Simulation summary

Task: estimate the r2SCAN+U result for orthorhombic GdMn2O5.
Answer: theoretical bandgap 1.8 eV

Task: estimate the r2SCAN result for Mg2PdH4 (space group C2/c).
Answer: theoretical bandgap 2.0 eV

Task: estimate the HSE06 result for Ca2YbRuO6 (space group P2_1/c, #14).
Answer: theoretical bandgap 2.5 eV

Task: estimate the HSE06 result for Rb2TeSe2 (space group Imm2, #44).
Answer: theoretical bandgap 1.2 eV

Q: What does HSE06 give for C14H15N3OS (space group P2_1, #4)?
A: The theoretical bandgap is 3.7 eV.

Task: estimate the r2SCAN result for Sr2Ag5Al3 (space group Ibam, #72).
Answer: theoretical bandgap 0.0 eV

Task: estimate the r2SCAN result for MgTi2Ga2 (space group P4/mbm).
Answer: theoretical bandgap 0.0 eV

Task: estimate the HSE06 result for Li4ZnReO6 (space group C2, #5).
Answer: theoretical bandgap 1.6 eV

Q: What does HSE06 give for Fr2LaF6 (space group P-62m, #189)?
A: The theoretical bandgap is 0.0 eV.

Task: estimate the HSE06 result for BaCeNiS3 (space group Cmcm, #63).
Answer: theoretical bandgap 0.9 eV

Task: estimate the HSE06 result for TlPdPu2S4 (space group Cmcm, #63).
Answer: theoretical bandgap 0.0 eV

Task: estimate the HSE06 result for Ba3BiRh2O9 (space group P-3m1, #164).
Answer: theoretical bandgap 0.2 eV

Task: estimate the HSE06 result for C26H20N4O18Tb2 (space group P-1) (remark: 4f levels left out).
Answer: theoretical bandgap 4.4 eV

Q: What does r2SCAN+rVV10 give for KAg2IBr8 (space group P-1, #2)?
A: The theoretical bandgap is 0.2 eV.

Task: estimate the HSE06 result for HgMnSe2 (space group R-3m, #166).
Answer: theoretical bandgap 0.0 eV

Q: What does r2SCAN give for SrPbGeO5 (space group C2/c, #15)?
A: The theoretical bandgap is 1.9 eV.